DFT results

monoclinic Ni8SbP2 [C2/m] / PBEsol / energy of formation -0.40 eV/atom
trigonal Li2SnP2 (lithium tin phosphide) [P-3m1] / HSE06 / theoretical smallest direct gap 1.238 eV
SrAs [C2/m] / LDA (remark: doubtful: it includes the strain energy of another functional's geometry) / energy of formation -0.99 eV/atom
tetragonal Ag2InGaS4 (silver indium gallium sulfide) [I-42m] / CAM-B3LYP / theoretical smallest direct gap 4.175 eV
famatinite-type Cu3AsSe4 / HSE06 / theoretical band gap 0.00 eV; vs experiment: band gap = 0.88 eV (298 K)
orthorhombic HfSi6C7 [Imm2] / PET-OMat-S (machine-learned potential) / volume 11.2 Å³/atom
HgZn4S3Se2 [Imm2] / PBEsol / volume 21.6 Å³/atom
monoclinic Pd-Co-Ni-Sn compound Pd6CoNi2Sn3 [C2/m] / PBEsol / energy of formation -0.35 eV/atom
Y2SiSe [R-3m] / MACE-MPA-0 (machine-learned potential) / lowest optical phonon at the zone centre (negative if imaginary) 112.0 cm⁻¹
rhombohedral B5P2AsSb2 [R3m], R3m configuration, 12% heteroatomic pairs / LAK (remark: doubtful: it includes the strain energy of another functional's geometry) / energy relative to the R3m order with 25% unlike pairs 0.112 meV/atom
B2 RhGa [Pm-3m] / TM / density of states within about 0.2 eV of the Fermi level 0.401 states/eV per atom / mean Fermi velocity 4.781 10⁵ m/s
hexagonal TiO2 (titanium dioxide) [P63/mmc] / optB88-vdW / mean electron mass 1.00 m_e; vs experiment: TiO2 (anatase, I41/amd): electron mass = 1 m_e (approximate)